[r²SCAN] orthorhombic CoTeBr [Pmmn, No. 59] (remark: doubtful: it includes the strain energy of another functional's geometry): formation energy = -0.35 eV per atom